DFT results

According to r²SCAN+SOC, Ca5Ag2Cd (Fmmm) has an electronic DOS in a window of about ±0.4 eV centered on the Fermi energy of 0.663 states/eV per atom. According to hybrid DFT (HSE06), Sc4Ru3Pd (P4/mmm) has an electronic DOS in a window of about ±0.4 eV centered on the Fermi energy of 0.398 states/eV per atom. At the DFT (r2SCAN) level, Fe5Al6 (C2/m) (remark: doubtful: it relaxed to a cell whose proportions differ from the given one's by over 8%) shows an electronic DOS in a window of about ±0.4 eV centered on the Fermi energy of 0.467 states/eV per atom, a spin polarization near EF of -29.14 % and a highest spin magnetic moment among all atomic sites of 2.389 μB. At the BEEF-vdW level, IrRh3Co4Al8 (P4/mmm) shows an electronic DOS in a window of about ±0.4 eV centered on the Fermi energy of 0.372 states/eV per atom, a spin polarization near EF of 13.46 %, a highest spin magnetic moment among all atomic sites of 0.455 μB and a ΔH_mix relative to RhCoAl2 (P4/mmm) and IrCoAl2 (P4/mmm) of 3.792 meV/atom. According to r²SCAN+D3(BJ), Se substituting for Te (6-fold site) in Bi2Te3-type In2Te3 (R-3m) (1 in 21) has an electronic DOS in a window of about ±0.4 eV centered on the Fermi energy of 0.293 states/eV per atom. At the DFT (r2SCAN) level, Zn substituting for Sn in RuSn2 (I4/mcm) (1 in 16) shows an electronic DOS in a window of about ±0.4 eV centered on the Fermi energy of 0.606 states/eV per atom. At the DFT (r2SCAN) level, the neutral Va(Sc) defect (site 2 of 6) in MgSc3N (P1) (30-atom supercell) shows an electronic DOS in a window of about ±0.4 eV centered on the Fermi energy of 0.909 states/eV per atom. At the vdW-DF3-opt2 level, In4Ga2N3As3 (P3m1) shows an electronic DOS in a window of about ±0.4 eV centered on the Fermi energy of 0.151 states/eV per atom. According to DFT-PBEsol, CoCuPt2NiAl5 (Amm2) has an electronic DOS in a window of about ±0.4 eV centered on the Fermi energy of 0.408 states/eV per atom, a spin polarization near EF of -4.21 %, a Hill-averaged shear modulus GH of 42.73 GPa, an isotropic Young's modulus in the Voigt–Reuss–Hill (VRH) scheme of 118.5 GPa, a highest Γ-point phonon frequency of the simulation cell of 360.7 1/cm and a highest spin magnetic moment among all atomic sites of 0.358 μB. According to hybrid DFT (HSE06), Pd5Se2 (C2/c) has an electronic DOS in a window of about ±0.4 eV centered on the Fermi energy of 0.417 states/eV per atom. At the hybrid DFT (HSE06) level, Ga4AlN2As3 (R3m) shows an electronic DOS in a window of about ±0.4 eV centered on the Fermi energy of 0.048 states/eV per atom. According to HSE03, the neutral Va(Pt) defect in YPt2Ge (P63/mmc) (32-atom supercell) has an electronic DOS in a window of about ±0.4 eV centered on the Fermi energy of 0.339 states/eV per atom. At the DFT (r2SCAN) level, a neutral Ge vacancy in Mn2Ni3Ge (R-3m) (24-atom cell) shows an electronic DOS in a window of about ±0.4 eV centered on the Fermi energy of 0.623 states/eV per atom, a spin polarization near EF of -31.39 %, a total spin moment ms of the cell of 37.17 μB and a highest spin magnetic moment among all atomic sites of 4.079 μB. According to DFT (r2SCAN), the Cd(Ga) defect (site 1 of 3) in Ca2Au3InGa4 (P-4m2) (doped with 12.5% cadmium) has an electronic DOS in a window of about ±0.4 eV centered on the Fermi energy of 0.397 states/eV per atom. At the DFT (r2SCAN) level, the O(B) defect (9-fold site) in Ta3B4 (Immm) (on 1 of 20 sublattice sites) shows an electronic DOS in a window of about ±0.4 eV centered on the Fermi energy of 0.252 states/eV per atom. According to DFT (r2SCAN), the Ga(Zn) defect in Y2CuZnAs2O2 (P-4m2) (on 1 of 4 sublattice sites) has an electronic DOS in a window of about ±0.4 eV centered on the Fermi energy of 0.176 states/eV per atom. At the DFT (r2SCAN) level, Ta7Cr (R-3m) shows an electronic DOS in a window of about ±0.4 eV centered on the Fermi energy of 1.200 states/eV per atom. At the HISS level, the Si(Pd) defect (site 1 of 2) in D022 TaPd3 (on 1 of 27 sublattice sites) shows an electronic DOS in a window of about ±0.4 eV centered on the Fermi energy of 0.253 states/eV per atom. At the r²SCAN+D3(BJ) level, the Hf(Ti) defect in Ti2PS2 (R-3m) (on 1 of 14 sublattice sites) shows an electronic DOS in a window of about ±0.4 eV centered on the Fermi energy of 0.417 states/eV per atom. At the hybrid DFT (HSE06) level, the neutral Va(Ag) defect (next to 10 Ag and 2 Rh) in RhAg8 (I4/mmm) (27-atom supercell) shows an electronic DOS in a window of about ±0.4 eV centered on the Fermi energy of 0.337 states/eV per atom. At the DFT-PBEsol level, BaCuO2 (P4/mmm) shows an electronic DOS in a window of about ±0.4 eV centered on the Fermi energy of 0.311 states/eV per atom, a Hill-averaged shear modulus GH of 60.99 GPa, an isotropic Young's modulus in the Voigt–Reuss–Hill (VRH) scheme of 155.0 GPa, an elastic stiffness c11 of 210.1 GPa, an elastic stiffness c12 of 101.6 GPa and an elastic stiffness c13 of 57.95 GPa. At the PBEsol+SOC level, EuBi2O4Cl (P4/mmm) shows an electronic DOS in a window of about ±0.4 eV centered on the Fermi energy of 0.613 states/eV per atom, a highest spin magnetic moment among all atomic sites of 5.956 μB and a largest magnitude of the atomic orbital moment μL of 0.901 μB. At the r²SCAN+SOC level, the Al(Sn) defect (9-fold site) in Y3NiSn5 (P31m) (on 1 of 15 sublattice sites) shows an electronic DOS in a window of about ±0.4 eV centered on the Fermi energy of 0.553 states/eV per atom. At the rVV10 level, the neutral Ge(i) defect in LaGeI (P-3m1) (24-atom supercell) shows an electronic DOS in a window of about ±0.4 eV centered on the Fermi energy of 0.336 states/eV per atom.